DFT results

OH-terminated amorphous SiO$_{2}$ (4.1 OH nm⁻²), band of the bend of OH bonded to Si (mixed with the motion of the slab's own bonds; the 3rd highest in wavenumber of 3 such; one mode per cell) at the reacting site before the step O-H* + SiMe3(NEt2) → O-SiMe2(NEt2)* + CH4, supercell cross-section 1.5 nm²
functional: r²SCAN+rVV10
remark: not checked against measurements; one small patch, and a learned potential made the glass; less sure, as it couples to atoms that were held
infrared intensity (per cell, field normal to the surface): 14 km/mol